* wurtzite AlN, nickel at the aluminum position (Ni_Al), charge -1, spin 1, about Cs symmetry, nucleus: N with 3 Al at 1.83 to 1.86 Å and 1 Ni at 2.01 Å, 2.01 Å from the atom with the most spin, mean of 2 alike: HSE06 ¹⁴N principal hyperfine coupling constant (smallest in magnitude) 3.36 MHz, intermediate-magnitude principal value of the ¹⁴N hyperfine tensor 4.00 MHz, largest-magnitude principal value of the ¹⁴N hyperfine tensor 8.43 MHz, core-polarization contribution to the ¹⁴N isotropic hyperfine coupling constant -1.28 MHz
* 4H-SiC (P63mc) with a substitutional Cd concentration of 3.0×10²¹/cm³ (6.25% of Si lattice sites), neutral dopant in a periodic supercell, hexagonal site with 4 C neighbors, undoped r2SCAN lattice parameters, 3m site symmetry, without SOC: r2SCAN (remark: not checked against measurements; another form is close in energy, and other methods may prefer it; the valence band edge is ill-defined) theoretical second-lowest minority-spin in-gap impurity band, mean energy above the VBM 0.81 eV, theoretical energy of the bottom of the second-lowest minority-spin in-gap impurity band above the valence-band maximum 0.26 eV, theoretical top edge of the second-lowest spin-minority impurity band in the band gap relative to the valence band maximum 1.14 eV, occupation fraction of the 2nd-lowest minority-spin gap-state band 5 %, localization on Cd of the next-to-lowest minority-spin impurity band in the gap 21 %, weight of the second-lowest minority-spin in-gap impurity band on the atoms neighboring Cd 57 %
* 4H-SiC in P63mc, Ca on C's site, 4H polytype, hexagonal (h) C site, charge +2, Ca relaxed off the site, no free-carrier scattering, averaged over directions: r2SCAN + T-matrix and Boltzmann transport (remark: this method missed its lab check on dopants that give free carriers; the defect's scattering is probably a little low; may not be converged in the phonon mesh; rough, as its electronic state depends on the k-points) κL at 300 K with 1 × 10¹⁷ defects/cm³ 425 W m-1 K-1, κL at 300 K with 1 × 10¹⁸ defects/cm³ 398 W m-1 K-1, κL at 300 K with 1 × 10¹⁹ defects/cm³ 296 W m-1 K-1, phonon thermal conductivity at 300 K and a defect density of 1 × 10²⁰ cm⁻³ 144 W m-1 K-1
* C-type Y2O3, nitrogen at the oxygen position neighboring silicon at the yttrium position (N_O–Si_Y), charge -2, on the Y site with 6 O at 2.25 to 2.33 Å, atom: Si with 1 N at 1.72 Å, 2 O at 1.73 to 1.75 Å and 3 Y at 2.88 to 3.00 Å, part of the defect: r2SCAN ground-state Bader charge of Si 1.82 e
* α-quartz GeO2 in P3121, Al on Ge's site next to Hf on Ge's site, charge 0, spin 1/2, about C1 symmetry, nucleus: O with 1 Ge at 1.74 Å and 1 Al at 1.75 Å, 2.46 Å from the atom with the most spin: PBEsol on HSE06 geometries (remark: HSE06, which gave the structure, may spread the hole too far) ¹⁷O Fermi contact term -16.4 MHz, anisotropic part b of the ¹⁷O hyperfine interaction (A∥ = a_iso + 2b) -46.3 MHz, net unpaired spin inside the atomic Voronoi polyhedron 0.299 electrons
* LaCl3(10-10), ligand transfer Cl* + HI → I* + HCl, which hands I to a top La atom (originally bonded to 8 Cl), cell area 1.96 nm²: HSE06-D3(BJ)//r2SCAN+rVV10 (remark: r2SCAN+rVV10 missed its lab check on barriers; a lower path may exist; the saddle covers only part of the step; the saddle may be that of another motion) Ea from the adsorbed state 0.69 eV, transition-state energy relative to the separated reactants 0.17 eV, energy barrier of the back reaction from the adsorbed products 0.55 eV, effective barrier including desorption, defined as the largest rise from any state to a later state 0.69 eV
* β-Si3N4(0001) covered with NH2 (6.0 nm⁻²) and NH (6.0 nm⁻²), band of the C-O stretch of CO bonded to Ru (the lower in wavenumber of 2 such; one mode per cell) at the reacting site after the step Ru(dmbd)(CO)3 → Ru(dmbd)(CO)2* + CO (dmbd = 2,3-dimethylbutadiene), simulation cell of 1.5 nm²: r2SCAN+rVV10 (remark: such values missed their lab check in r2SCAN+rVV10; the product may have lower forms) harmonic vibrational frequency 1947 cm-1, vibrational wavenumber in the harmonic approximation with hydrogen exchanged for deuterium 1946 cm-1
* ZB GaAs, chlorine at the arsenic position (Cl_As), charge state 0, optimized geometry with off-center Cl: HSE06 (partly with r2SCAN force constants) + T-matrix (remark: not checked against measurements; rough, as an atom is too loosely held to be harmonic) lowest phonon scattering resonance frequency (sharp or broad) from phase-shift analysis 1.0 THz
* adsorbed Al6 cluster on an α-cristobalite SiO2(101) slab with areal densities of 2.4 nm⁻² for OSi(CH3)3 and 2.4 nm⁻² for OH, before reaction with the surface: HSE06+D3(BJ)//r2SCAN+rVV10 (remark: the same calculation in r2SCAN+rVV10 missed its lab check; may include a change of the surface itself; an atom lies within the surface; rests on an intact structure that is metastable against reacting with the surface; the flat form isn't level) energy of the non-flat (heaped or upright) geometry referenced to the flat-lying geometry -1.05 eV
* freestanding (001)-oriented ZrO2 thin film 6 cation layers thick, cut from the ferroelectric orthorhombic Pca2_1 phase, c-axis polar slab, 1×2 periodicity, 2 × (OH⁻ on the positive, H⁺ on the negative face), 1 Al_Zr and 1 F_O per 53 Å² cell, dopants in the top cation layer of the P+ surface: one-shot HSE06 on r2SCAN+rVV10 orbitals and geometries (remark: not checked against measurements) solution energy per aluminium atom from corundum and HF, releasing monoclinic ZrO2 and H2O -1.081 eV per Al
* amorphous In-Ga-Zn oxide (In:Ga:Zn = 10:1:1), In atom (neighbours O at 2.11, 2.14, 2.15, 2.25 and 2.31 Å; H at 1.87 Å; nearest metal In at 2.95 Å; 1.87 Å from the defect) at interstitial H (charge -1; as H on metal; nearest metals In at 1.9 Å, In at 2.2 Å, Ga at 2.9 Å, Zn at 2.9 Å and In at 3.1 Å): r2SCAN (remark: not checked against measurements; a learned potential made the glass; usually not the lowest form at this charge; without the cell's charged background, about 0.2 eV higher per unit of positive charge; with the core hole its sign may differ) In 1s BE shift (initial state only) vs. mean In BE of the defect-free film 0.15 eV, initial-state In 1s core-level shift (CLS) from the same atom's binding energy in the pristine structure 0.27 eV
* non-crystalline Ga2O3, O atom (bonded to 3 Ga; 2.89 Å from the defect) (the higher in coupling of 2 such) at interstitial H (charge -1; as a hydroxyl; nearest metals Ga at 2.5 Å, Ga at 2.6 Å, Ga at 2.9 Å, Ga at 3.2 Å and Ga at 3.2 Å): HSE06 on r2SCAN geometries (remark: such values missed their lab check; a learned potential made the glass; it may ionize in a larger cell; metals trap two of the electrons) C_Q (e²qQ/h) of ¹⁷O 6.14 MHz
* interstitial oxygen near the interface between amorphous HfO2 and monolayer WS2, 0.1 Å into the monolayer WS2 from interface 1, bonded to 1 S at charge 0, bonded to 1 H + 1 Hf at charge -2: HSE06+D3(BJ) (remark: one site in one model; a metastable level; this method missed its lab check; includes rebonding) unrelaxed -1 → 0 transition level above the valence band of monolayer WS2 1.50 eV, lattice relaxation energy following the vertical -1 → 0 transition 0.46 eV, configuration coordinate displacement ΔQ for the 0/-1 transition 3.6 amu^½ Å
* reaction RhCp(CO)2* + O* → Rh(CO)2* + cyclo[CH(O)CHCHCHCH]* on Rh(211) precovered with 7.9 O per nm², A = 1.78 nm²: harmonic transition-state theory on optB88-vdW//rev-vdW-DF2 (remark: the same calculation in rev-vdW-DF2 missed its lab check on clean surfaces' barriers; the layer rearranges into a higher form than its reference, and a lower one may exist; an adsorbate's ring lies on the surface, and has nearly left its metal; may be too fast, as any rise to the separated fragments isn't counted) log10 of the forward rate constant in site⁻¹ s⁻¹ at 200 °C and unit coverages -1.1, log10 of the forward rate constant in site⁻¹ s⁻¹ at 300 °C and unit coverages 1.4, log10 of the forward rate constant in site⁻¹ s⁻¹ at 400 °C and unit coverages 3.1
* Si–Si bond cleavage by water in the Si cluster model Si(SiH3)(OH)2-SiH3 in the aqueous phase, pure water, 6 explicit water molecules added, via the associative pathway: r2SCAN-D4/SMD//B3LYP-D4 (remark: this method missed its lab check) maximum Gibbs energy rise from the reactants or any minimum to a later transition state at 25 °C 71.9 kJ/mol, per-bond log10 TST rate (rate in s⁻¹) in water alone at T = 25 °C 0.2
* wurtzite GaN in P63mc, Fe on Ga's site next to Ge on Ga's site, charge 0, spin 2, about C1 symmetry, nucleus: Ga with 4 N at 1.90 to 2.00 Å, 3.17 Å from the atom with the most spin: r2SCAN on HSE06 geometries (remark: the isotropic part lacks core polarization; in a test radical the isotropic part was over 25% off the all-electron value) Fermi contact term for ⁶⁹Ga 9.77 MHz, anisotropic part (A∥ − a_iso)/2 of the ⁶⁹Ga hyperfine interaction 0.55 MHz
* interstitial H in amorphous In-Ga-Zn oxide (In:Ga:Zn = 1:4:1), Fermi level at the conduction band minimum, against ½H2: r2SCAN (remark: a learned potential made the glass; the activation energy is too high, to judge by measurements) std. dev. over samples of the combined lowest formation energy and long-range migration barrier, charge +1 0.13 eV
* CH4 adsorbed on fluorinated α-Al2O3(0001), with 5.1 terminal F and 5.1 bridging F per nm², coverage 0.73 per nm², intact: rev-vdW-DF2//r2SCAN+rVV10 (remark: not checked against measurements) Ead (negative values indicate attraction to the surface) -0.08 eV
* Sb diffusion in the Ru bulk: PBEsol (remark: the same calculation in r2SCAN missed its lab check) Qd, including any defect formation 5.01 eV
* adsorbate-free Ge(100) reconstructed p(2×2) with buckled dimers, reaction AlMe3 → AlMe2* + Me* (dissociative adsorption), surface supercell of 1.28 nm²: r2SCAN+rVV10 (remark: not checked against measurements; a more strongly bound state lies off this path) reactant adsorption energy (negative if bound) -0.61 eV
* interstitial H in amorphous In-Ga-O with an In/Ga atomic ratio of 3/1, number of atoms: 180, sample index: 8: r2SCAN + transition-state theory (remark: a learned potential made the glass; the activation energy is too high, to judge by measurements) lg(D / cm² s⁻¹) at 100 °C for q = +1 -20.4, lg(D / cm² s⁻¹) at 200 °C for q = +1 -16.4, lg(D / cm² s⁻¹) at 300 °C for q = +1 -13.8, lg(D / cm² s⁻¹) at 400 °C for q = +1 -11.9
* amorphous SiOₓ with x = 1.75 (modelled as Si40O70), reaction Si-O + H2 → Si-H + H-O of one molecule with one Si-O bond, at one 1.65 Å bond picked for a low transition state, with the attacked Si bonded to 3 O and 1 Si, and the leaving O to 2 Si at an angle of 135° to the bond: rev-vdW-DF2 on r2SCAN+rVV10 geometries (remark: the same calculation in r2SCAN+rVV10 missed its lab check on reaction energies; the glass is a bond-switching model) energy change on reaction, starting from the free gas and the gas-free glass (negative when favoured) 0.58 eV
* first transition state in the aqueous cleavage of the Si-N bond of Si(NH2)(OH)2-NHSiH3 (a cluster model of silicon nitride) by HO2⁻ (keeping its O-O bond), 3 further explicit waters, etchant at 1 mol/L, associative path; at this point: Si-O forms: B3LYP-D4/C-PCM Si–N_LG distance (LG: leaving group) 1.731 angstrom, magnitude of the imaginary frequency ν‡ 109 cm-1, d(Si–O) of the forming bond 2.460 angstrom, entering group–reaction centre–leaving group angle 80 degrees
* rock salt Zn0.67Mg0.33O with Hf on 4.17% of the cation sites and compensating vacancies on 4.17% of the cation sites, stress-free, one quasi-random Zn28Mg16Hf2O48 cell: LDA (remark: the same calculation in r2SCAN+rVV10 missed its lab check) ΔE vs. wurtzite (B4) -12.3 meV per formula unit
* bare Cu(111), reaction SiH2* → SiH* + H* (further dissociation; following SiH4 → SiH3* + H* and then SiH3* → SiH2* + H*; the grafted Si is bonded to three Cu of the surface), 0.88 nm² cell: rev-vdW-DF2//r2SCAN+rVV10 (remark: not checked against measurements) Ea 0.22 eV, reverse reaction barrier 0.21 eV
* wurtzite Zn0.67Mg0.33O with S on 8.33% of the anion sites, stress-free, one quasi-random Zn32Mg16O44S4 cell: HSE06 (remark: this method missed its lab check) theoretical Eg (counting any defect levels) 3.1 eV
* hydroxylated anatase TiO2(001) slab with 4.7 terminally bound OH per nm² of surface, N atom (in C11H24N3Zr; bonded to 2 C and Zr; N-C 1.44 to 1.45 Å, N-Zr 2.11 Å) of reacted ZrCp(NMe2)3 (turned into C11H24N3Zr (with H from the slab, on O)), at a coverage of 0.78/nm²: PBEsol ΔSCF on r2SCAN+rVV10 geometries (remark: not checked against measurements; the real surface's full reconstruction is left out; other products may be lower) core-electron binding-energy shift, N 1s, relative to N bonded to 2 C and Zr in ZrCp(NMe2)3 gas, averaged over 3 such sites -0.37 eV
* cyclic adsorbate CH(SiCl)CHCHCHCH on the Si termination of HfSi(210) (lattice constants a > c > b): r2SCAN+rVV10//rev-vdW-DF2 (remark: the same calculation in rev-vdW-DF2 missed its lab check) formation energy ΔEf with respect to gaseous HCl, SiH4, CH4 and H2 4.06 eV
* an O vacancy with added H near the interface of Al2O3 on cation-terminated In0.5Ga0.5As(001), 0.1 Å into the In0.5Ga0.5As from interface 1, the upper cation-terminated (001) face of In0.5Ga0.5As against Al2O3: HSE06 (remark: one site in one model; the passivant doesn't stay bonded at the defect) net spin magnetic moment in charge state +1 0.00 Bohr magnetons, closest-neighbor bond length of the H atom, to O, charge state +1 0.966 angstrom, IAO charge of the H atom, charge state +1 0.40 e
* amorphous InGaZnO4 of low density (5.53 g/cm³), Ga atom (bonded to 4 O; 3.90 Å from the defect) at an O vacancy with one H 2.7 Å away (charge -1; as H on metal; the missing O was bonded to 2 In and 1 Zn; the metals nearest to the vacant site are Zn at 1.7 Å, In at 1.7 Å, In at 2.3 Å, Zn at 3.2 Å and In at 3.3 Å): HSE06 on r2SCAN geometries (remark: such values missed their lab check; a learned potential made the glass; metals trap two of the electrons, and in HSE06 such forms are almost never as stable as charge +1) ⁷¹Ga quadrupole coupling C_Q (eQV_zz/h) -15.0 MHz
* amorphous gallium zinc oxide with an atomic Ga:Zn ratio of 1:1, O atom (bonded to 2 Ga and 1 Zn; 2.49 Å from the defect) at interstitial H (charge +1; as a hydroxyl; nearest metals Zn at 2.4 Å, Ga at 2.4 Å, Zn at 2.4 Å, Ga at 2.6 Å and Zn at 3.0 Å): HSE06 on r2SCAN geometries (remark: such values missed their lab check; a learned potential made the glass) C_Q (e²qQ/h) of ¹⁷O 5.71 MHz
* cubic diamond (C), arsenic on a lattice site neighboring nitrogen on a lattice site (As_C–N_C), charge +1, Cs symmetry, atom: the defect's N, with 2 C and 1 As as neighbours: HSE06 at r2SCAN's lattice Einstein frequency along the stiffest axis (all other atoms fixed) 1074 cm-1